* rhombohedral NaLuP2S6 [#146], no spin: r2SCAN+rVV10 formation energy -1.04 eV/atom
* hexagonal niobium gallium carbide (Nb5Ga2C4) [#194]: r²SCAN formation energy -0.58 eV/atom
* tetragonal strontium beryllium nitride (SrBe2N2) [#127]: r²SCAN formation energy -1.20 eV/atom
* monoclinic Ba16CuAl6TaSb8S40 [#8]: HSEsol formation energy -1.53 eV/atom
* orthorhombic calcium ytterbium sulfide (Ca3YbS4) [#47]: r²SCAN formation energy -2.46 eV/atom
* MgZn(CN2)2 [I212121]: r2SCAN+rVV10 formation energy -0.42 eV/atom
* MnPd6Bi [R-3m]: r²SCAN formation energy -0.30 eV/atom
* triclinic Na8Mg2In4SnGeTeSe4S11 [#1]: r²SCAN formation energy -1.04 eV/atom
* Hf26Ta4W2C19N13 [P4/mmm]: r²SCAN formation energy -1.34 eV/atom
* tetragonal V-Fe-Pt compound VFePt2 [#123]: r²SCAN formation energy -0.54 eV/atom
* triclinic MoTeO6 [#2]: r²SCAN formation energy -1.49 eV/atom
* orthorhombic lanthanum vanadium nitride (LaV2N4) [#63]: r²SCAN formation energy -1.10 eV/atom
* hexagonal SrMgSbCl [#186]: r2SCAN+rVV10 formation energy -1.58 eV/atom
* rhombohedral Cs2YSb4O12F [#148]: r2SCAN+rVV10 formation energy -2.09 eV/atom
* trigonal Na-Pd-In compound Na2Pd2In [#164]: r2SCAN+rVV10 formation energy -0.28 eV/atom
* fluorite-type magnesium fluoride: r2SCAN+rVV10 formation energy -3.75 eV/atom; vs lab value: MgF2 (sellaite, P42/mnm): formation enthalpy = -1124.2 kJ/mol (298.15 K)